At the LAK on r2SCAN geometries level, a Ga atom (bonded to 4 O; 2.49 Å from the defect) at an O vacancy holding one H (charge -1; as H on metal; the missing O was bonded to 1 In and 2 Ga; nearest metals Ga at 1.7 Å, In at 1.8 Å, Ga at 2.2 Å, Ga at 3.2 Å and Ga at 3.3 Å) in amorphous In-Ga mixed oxide with a molar In-to-Ga ratio of 1:5 (remark: such values missed their lab check; a learned potential made the glass; metals trap two of the electrons, and in HSE06 such forms are almost never as stable as charge +1) shows a quadrupole coupling C_Q of ⁷¹Ga of 25.3 MHz. At the LAK on r2SCAN geometries level, a Ga atom (bonded to 4 O; 3.66 Å from the defect) at an O vacancy holding one H (charge +1; as H on metal; the missing O was bonded to 3 Ga; nearest metals Ga at 1.8 Å, Ga at 2.1 Å, Ga at 2.9 Å, Ga at 3.1 Å and Ga at 3.7 Å) in amorphous Ga-Zn mixed oxide with a molar Ga-to-Zn ratio of 5:1 (remark: such values missed their lab check; a learned potential made the glass; includes a lasting rearrangement of the glass) shows a quadrupole coupling C_Q of ⁷¹Ga of 7.8 MHz.